First-principles data

According to r2SCAN meta-GGA, O6 Sn1 Sr2 Zr1 in P4/mbm has a theoretical smallest direct gap of 3.679 eV.